Simulation summary

bare (110) face of RuAl, surface Ru atom (bonded to 6 Al and 4 Ru, and to N of the adsorbate; 0.2 Å above the adsorbate-free surface's top heavy atom) beside intact adsorbed N2, coverage 1.00 per nm²
functional: RPBE ΔSCF on r2SCAN+rVV10 geometries
remark: its lab check passed, but had no case like this
Ru 3d5/2 BE shift from the substrate signal: 0.41 eV